Calculated properties

I on the C site in 4H-SiC [P6_3mc, hexagonal] (polytype: 4H, site: C (hexagonal), charge: +3 e) was studied in PBEsol (partly with r²SCAN force constants) + T-matrix (remark: not checked against measurements; the defect's scattering is probably a little low; a charged defect's resonance can depend on the cell's size; from a small supercell, whose images affect the defect strongly), where its lowest-lying phonon scattering resonance frequency, phase-shift derived, sharp or broad equals 3.7 THz.